Compound, Symmetry, Theory, Theoretical band gap [eV]
Y2Si4N7, #1, HSE06, 1.8